Simulation summary

tetragonal ScCu2Si2 (scandium copper silicide) in I4/mmm
functional: DFT-r2SCAN
average volume of scandium atoms by Bader partitioning: 11.3 Å3
average volume of copper atoms by Bader partitioning: 13.5 Å3
average volume of silicon atoms by Bader partitioning: 17.1 Å3

hexagonal Sc2NbZn6 intermetallic in P6/mmm
functional: DFT-r2SCAN
average volume of scandium atoms by Bader partitioning: 11.6 Å3
average volume of niobium atoms by Bader partitioning: 16.9 Å3
average volume of zinc atoms by Bader partitioning: 17.8 Å3

tetragonal Pt12InSn3 intermetallic in P4/mmm
functional: DFT-r2SCAN
average volume of platinum atoms by Bader partitioning: 17.2 Å3
average volume of indium atoms by Bader partitioning: 12.9 Å3
average volume of tin atoms by Bader partitioning: 13.5 Å3

C13H11N3O5 in P21
functional: r2SCAN+rVV10
average volume of carbon atoms by Bader partitioning: 9.0 Å3
average volume of hydrogen atoms by Bader partitioning: 5.8 Å3
average volume of oxygen atoms by Bader partitioning: 15.7 Å3
average volume of nitrogen atoms by Bader partitioning: 11.5 Å3

AlB2-type chromium diboride
functional: DFT-r2SCAN
average volume of chromium atoms by Bader partitioning: 8.3 Å3
average volume of boron atoms by Bader partitioning: 7.6 Å3

Ti5Ru4Au in P4/mmm
functional: DFT-r2SCAN
average volume of titanium atoms by Bader partitioning: 9.4 Å3
average volume of ruthenium atoms by Bader partitioning: 19.9 Å3
average volume of gold atoms by Bader partitioning: 22.8 Å3

tetragonal Zr5Fe2Pd intermetallic in I4/mcm
functional: DFT-r2SCAN
average volume of zirconium atoms by Bader partitioning: 16.7 Å3
average volume of iron atoms by Bader partitioning: 20.8 Å3
average volume of palladium atoms by Bader partitioning: 26.1 Å3

orthorhombic Zr4IrZn3 intermetallic in Pmmm
functional: DFT-r2SCAN
average volume of zirconium atoms by Bader partitioning: 15.5 Å3
average volume of iridium atoms by Bader partitioning: 26.0 Å3
average volume of zinc atoms by Bader partitioning: 19.2 Å3

La2PdSi3 in Imm2
functional: DFT-r2SCAN
average volume of lanthanum atoms by Bader partitioning: 22.0 Å3
average volume of palladium atoms by Bader partitioning: 23.2 Å3
average volume of silicon atoms by Bader partitioning: 21.4 Å3

orthorhombic Ag3(AsF6)F2 in C222
functional: r2SCAN+rVV10
average volume of silver atoms by Bader partitioning: 22.0 Å3
average volume of arsenic atoms by Bader partitioning: 5.0 Å3
average volume of fluorine atoms by Bader partitioning: 14.4 Å3

tetragonal manganese aluminum in I4_1/amd
functional: DFT-r2SCAN
average volume of manganese atoms by Bader partitioning: 15.9 Å3
average volume of aluminum atoms by Bader partitioning: 11.9 Å3

orthorhombic Sc6Rh5Pt intermetallic in Cmmm
functional: DFT-r2SCAN
average volume of scandium atoms by Bader partitioning: 10.1 Å3
average volume of rhodium atoms by Bader partitioning: 23.0 Å3
average volume of platinum atoms by Bader partitioning: 25.3 Å3